We ran transition-state theory on PBE0-D3(BJ) on the gas-phase reaction AlH2Cl → AlH + HCl (remark: not checked against measurements) and found that its log10(k∞/s⁻¹) at 200 °C is -17.4, its log10(k∞/s⁻¹) at 300 °C is -11.9 and its log10(k∞/s⁻¹) at 400 °C is -8.0.

We ran detailed balance with unit sticking on RPBE//rev-vdW-DF2 on MoOF3 adsorbed on Mo(110) (remark: the same calculation in rev-vdW-DF2 missed its lab check on binding energies) and found that its log10 k_des(200 °C) in s⁻¹ is -10.7, its log10 k_des(300 °C) in s⁻¹ is -5.5 and its log10 k_des(400 °C) in s⁻¹ is -1.9.

We ran r²SCAN-D4/SMD//B3LYP-D4 on the aqueous cleavage of the Si-O bond of Si(OH)F2-OSi(OH)3 (a cluster model of SiO2) by water (3 further explicit waters, in pure water, associative path) (remark: this method missed its lab check) and found that its overall free-energy barrier ΔG‡ (25 °C, largest climb from the reactants or any earlier minimum) is 43.2 kJ mol⁻¹ and its log10 of the pseudo-first-order Eyring rate constant per bond in s⁻¹ at 25 °C in pure water is 5.2.

We ran rev-vdW-DF2 on AlH(N(CH3)3) on the Al/Ir termination of IrAl(110) (remark: this method missed its lab check; a bond is so stretched that an adsorbate may be little more than its pieces) and found that its E_form using solid Al and CH4, NH3 and H2 gases as references is -0.13 eV.

When the aqueous reaction CH3C(O)OOH + GeH(GeH3)2(SiH3) → CH3COOH + GeH(GeH3)(SiH3)(OGeH3) (undissociated molecules at 1 mol/L in pure water, no explicit solvent) is calculated with PBE0-D3(BJ)/SMD//B3LYP-D4 (remark: checked against only a few measurements), the Gibbs free energy change for the reaction at 25 °C is -317.5 kJ mol⁻¹.

We ran DLPNO-CCSD(T)/CBS//B3LYP-D4 plus ωB97M-V/SMD solvation with no outer waters and a literature proton hydration energy on [Pd(C3H4N2)(H2O)3]2+ = [Pd(C3H4N2)(OH)(H2O)2]+ + H+ (aqueous) (ligand, in any protonation state: imidazole) (remark: the same calculation in ωB97M-V/SMD missed its lab check; the method's mean absolute error on like measurements is 4.4 log units) and found that its pKa (25 °C) is -0.7.

When the densely packed step exposing a triangular microfacet (step B) on the (111) facet of aluminum (space group Fm-3m) (9-fold coordinated Al atom (neighbors within 3.41 Å) on the stepped (331) surface with 5.7 Å wide terraces and unreconstructed single-layer steps) is calculated with DFT-PBEsol, the displacement Δz from the ideal bulk site along the outward normal of the vicinal surface is 0.00 Å and the average relative bond-length change Δd/d_bulk is -0.7 %.

We ran DFT-r2SCAN on Cl substituting for Sc at the Σ11 (113)[1-10] symmetric tilt grain boundary in L12 Al3Sc (solute coverage 0.9 atoms/nm²) and found that its smallest distance between an chlorine atom and any scandium atom is 2.38 Å, its smallest distance between an chlorine atom and any aluminum atom is 2.87 Å, its Bader charge of the Cl solute is -0.96 e and its additional expansion perpendicular to the boundary plane vs. the clean boundary is -0.02 Å.

When a native O interstitial (O_i) in monoclinic gallium(III) oxide (charge -1, spin 1/2, about Ci symmetry, nucleus: Ga with 4 O at 1.83 to 1.91 Å, 4.58 Å from the atom with the most spin, mean of 2 alike) is calculated with DFT-HSE06 (remark: this charge is never the stable one), the C_Q(⁶⁹Ga) is 26.5 MHz, the quadrupole asymmetry parameter is 0.33 and the atomic spin population (Voronoi partitioning) is 0.001 electrons.

We ran PBEsol ΔSCF on r²SCAN geometries on a native F interstitial (F_i) in calcium fluoride (space group Fm-3m) (charge -1, atom: F with 8 F at 2.50 to 2.51 Å and 6 Ca at 2.59 Å, part of the defect) (remark: such values missed their lab check, which had only other elements) and found that its F 1s XPS chemical shift relative to the defect-free host is -2.13 eV.

We ran r²SCAN + Boltzmann transport with electron-phonon scattering on L10 InMg (remark: this method missed its lab check) and found that its phonon-limited electrical resistivity along a at 295 K is 5.01 μΩ cm, its c-axis phonon-limited resistivity at 295 K is 6.11 μΩ cm, its phonon-limited electrical resistivity at 295 K from the direction-averaged conductivity is 5.33 μΩ cm and its electron mean free path λ at 295 K, from the ρλ product and the phonon-limited resistivity is 15.1 nm.

When the aqueous oxidation of the Ge-H bond of Ge(SiH3)2(OH)-H (a cluster model of SiGe) by peracetic acid (3 further explicit waters, etchant at 1 mol/L, one-step oxidation) is calculated with LC-ωPBE-D3(BJ)/SMD//B3LYP-D4 (remark: this method missed its lab check; the change with temperature is unreliable; B3LYP-D4 and ωB97M-V disagree, so the saddle may be misplaced; ωB97M-V's barriers for Ge and SiGe are far above those from measured etch rates), the per-bond log10 TST rate (rate in s⁻¹) for 1 M etchant at T = 80 °C is -10.4.

We ran r²SCAN+rVV10 on a free-standing (01-12) film of 8 cation layers cut from α (corundum, R-3c) Al2O3 (indexed on a 4.8 × 4.8 × 13.0 Å cell, with 1 HCl taken up on each face per 24 Å² cell) (remark: not checked against measurements) and found that its percent change in the distance between cation planes 1 and 2 with respect to the bulk (counting inward from each surface and averaging the two) is 0.6 %, its percent change in the distance between cation planes 2 and 3 with respect to the bulk (counting inward from each surface and averaging the two) is 0.8 %, its percent change in the distance between cation planes 3 and 4 with respect to the bulk (counting inward from each surface and averaging the two) is -0.4 % and its percent change in the distance between cation planes 4 and 5 with respect to the bulk (counting inward from each surface and averaging the two) is 0.0 %.

We ran CCSD(T)//PBE0-D3(BJ) on the gas-phase reaction CH3C(CH2)NC(CH3)NC(CH3)CH3 → CH3C(CH2)NCNC(CH3)CH3 + CH3 (remark: not checked against measurements) and found that its reaction enthalpy Δ_rH at T = 298 K is 352.4 kJ mol⁻¹.

We ran B2GP-PLYP-D3(BJ)//ωB97X-D3(BJ) on the gas-phase ion-pair formation e⁻ + Al(iPr)Cl2 → AlCl2⁻ + iPr⁺ + e⁻ (remark: not checked against measurements) and found that its thermochemical onset at 0 K is 8.16 eV.

When a Ga atom (bonded to 4 O; 2.65 Å from the defect) at an O vacancy (charge 0; the missing O was bonded to 1 In, 1 Ga and 2 Zn; nearest metals In at 1.5 Å, Zn at 2.2 Å, Zn at 2.3 Å, Ga at 2.7 Å and Zn at 3.5 Å) in amorphous In-Ga-Zn-O (In:Ga:Zn = 1:1:2) is calculated with DFT-r2SCAN (remark: such values missed their lab check; a learned potential made the glass), the ⁷¹Ga QCC (C_Q) is 25.3 MHz and the η (EFG) is 0.38.

When an O atom (neighbours In at 2.16 Å (which has 5 O), In at 2.16 Å (5 O), In at 2.17 Å (5 O), In at 2.24 Å (7 O)) in am-In2O3 (defect-free, quenched sample 1, rearranged to a lower-energy structure, broadened by 1 eV, energy axis aligned to the experimental ZnO peak) is calculated with LAK with a full core hole on r²SCAN geometries (remark: such values missed their lab check; a learned potential made the glass), the O K-edge absorption onset at a cross section of 0.25 Mb is 531.61 eV, the O K-edge absorption centroid position in the 528–548 eV window is 538.44 eV, the energy of the 1st of 4 peaks in the oxygen K-edge X-ray absorption spectrum is 533.2 eV, the O K-edge NEXAFS peak energy (2nd peak out of 4) is 535.5 eV, the O K-edge XAS peak energy E_peak (3rd of 4) is 540.4 eV and the X-ray absorption peak energy E_p (O K edge, 4th of 4 peaks) is 543.8 eV.

When the gas-phase dissociative electron attachment e⁻ + MgH(NEtMe) → Mg(NEtMe) + H⁻ is calculated with PBE0-D3(BJ)//ωB97X-D3(BJ) (remark: not checked against measurements), the thermochemical onset at 0 K is 2.22 eV.

When Mg at the Σ5 (310)[001] symmetric tilt grain boundary in fcc Cu (substituting for Cu, 1.24 solute atoms per nm²) is calculated with r²SCAN + Landauer transport (remark: this method missed its lab check on pure metals' clean boundaries; may not be converged), the solute-induced increase in specific grain boundary resistance is -0.004 fΩ m², the RA is 0.148 fΩ m², the 1 − T̄ (T̄ = mean electron transmission probability) is 14.5 % and the Landauer conductance per unit area is 0.9788 ×10¹⁵ S/m².

When an O vacancy near the interface of amorphous Al2O3 on bixbyite In2O3(001) (7.3 Å into the bixbyite In2O3 from interface 1, at a site bonded to 4 In) is calculated with HISS (remark: one site in one model; not converged with the cell's size; the same calculation in HSE06 missed its lab check), the effective correlation energy U (negative for negative-U behavior), charge state +1 is 0.03 eV.

When HfCl4 adsorbed on a full inhibitor layer of benzotriazole (bound by benzotriazole + OH* → C6H4N3* + H2O; 2.1 per nm²), less one molecule per cell, on amorphous SiO2 with 4.1 OH/nm² (1.45 nm² surface unit cell) is calculated with transition-state theory on r²SCAN+rVV10 (remark: not checked against measurements; one patch of a glass that a learned potential made; the reference layer relaxed to a lower form; the slab has a lower form; with estimated vibrations), the E_a(molecular desorption, 250 °C) in the Arrhenius rate law is 1.44 eV, the log10(ν_des / s⁻¹) for desorption of the intact molecule at 250 °C is 17.1, the log10 of the first-order rate constant for molecular desorption in s⁻¹ at 150 °C is 0.0, the log10 of the first-order rate constant for molecular desorption in s⁻¹ at 250 °C is 3.3 and the log10 of the first-order rate constant for molecular desorption in s⁻¹ at 350 °C is 5.5.

When Mg on Ta's site in amorphous Ru37Ta37N26 (mean over sites) is calculated with RPBE on r²SCAN geometries (remark: not checked against measurements; a learned potential made the glass; only 2 sites gave a value; sites were chosen for an easy hop of the host's atom), the energy gained on bringing a Ta vacancy from far away to a neighbouring site is -0.10 eV, the activation barrier for a jump into an adjacent vacant Ta site is 0.42 eV and the E_a(vacancy hop) − E_a(Ta self-hop), from barrier difference minus vacancy binding is -0.98 eV.

When SnRhLu (space group P-62m) (at the r2SCAN equilibrium geometry) is calculated with r²SCAN + Boltzmann transport with a constant relaxation time (remark: this method missed its lab check on Hall coefficients for a constant mean free path), the ordinary low-field Hall coefficient R_H for B ∥ a at 295 K (negative for electrons) is 1.73 ×10⁻¹⁰ m³/C, the low-field ordinary R_H (295 K, H ∥ c) is 9.60 ×10⁻¹⁰ m³/C and the ordinary ⟨R_H⟩ (295 K, B → 0, orientation average) is 4.35 ×10⁻¹⁰ m³/C.

When Zn-doped monoclinic ZrO2 (P21/c) with Zn on 6.25% of cation sites and charge-compensating vacancies on 3.12% of O sites (zero pressure, one Zr30Zn2O62 SQS) is calculated with DFT-HSE06 (remark: not checked against measurements), the average ion-clamped dielectric constant ε_∞ is 4.42.